DFT results

With hybrid DFT (HSE06), we obtain for a regular C-C bond near the interface of SiO2 with the (0001) and (000-1) faces of 4H-SiC (model 4) (1.1 Å into the 4H-SiC from interface 1, the Si face, (0001), of 4H-SiC against SiO2, total charge +1, reaction: among the atoms of C-H-C, a step that breaks C-H and forms C-C and O-H) (remark: one path at one site in one model; the products have a lower arrangement; not checked against measurements) a reaction energy of 0.13 eV.